{"compound": "cubic boron arsenide", "space_group": "F-43m", "system": "oxygen incorporated on the arsenic sublattice, net charge -1 e, 2 unpaired e⁻, O relaxed away from the ideal site", "method": "GGA-PBEsol", "remark": "from a small supercell, whose images affect the defect strongly", "on-site force constant of O along the softest direction [eV/Å²]": 4.6, "middle eigenvalue of the on-site force-constant matrix of O [eV/Å²]": 10.0, "largest eigenvalue of the on-site force-constant matrix of O [eV/Å²]": 37.9}
{"compound": "diamond (carbon)", "system": "substitutional oxygen, defect charge of +2", "method": "r²SCAN", "onsite force constant Φ_ii of the oxygen atom along any direction [eV/Å²]": 16.9}
{"compound": "zincblende indium phosphide", "space_group": "F-43m", "system": "oxygen interstitial defect, uncharged", "method": "GGA-PBEsol", "remark": "rough, as an atom is too loosely held to be harmonic", "on-site force constant of O along the softest direction [eV/Å²]": 0.8, "middle eigenvalue of the on-site force-constant matrix of O [eV/Å²]": 4.1, "largest eigenvalue of the on-site force-constant matrix of O [eV/Å²]": 40.1}
{"compound": "wurtzite gallium nitride", "system": "oxygen incorporated on the nitrogen sublattice, defect charge of +1", "method": "GGA-PBEsol", "on-site force constant of O along the softest direction [eV/Å²]": 10.3, "middle eigenvalue of the on-site force-constant matrix of O [eV/Å²]": 10.5, "largest eigenvalue of the on-site force-constant matrix of O [eV/Å²]": 10.5}
{"compound": "zincblende gallium phosphide", "system": "oxygen interstitial defect, uncharged", "method": "HSE", "remark": "rough, as an atom is too loosely held to be harmonic", "on-site force constant of O along the softest direction [eV/Å²]": 1.0, "middle eigenvalue of the on-site force-constant matrix of O [eV/Å²]": 4.5, "largest eigenvalue of the on-site force-constant matrix of O [eV/Å²]": 51.9}
{"compound": "alpha-Al2O3", "space_group": "R-3c", "method": "GGA-PBEsol", "on-site force constant of O along the softest direction [eV/Å²]": 11.6, "middle eigenvalue of the on-site force-constant matrix of O [eV/Å²]": 18.5, "largest eigenvalue of the on-site force-constant matrix of O [eV/Å²]": 23.9}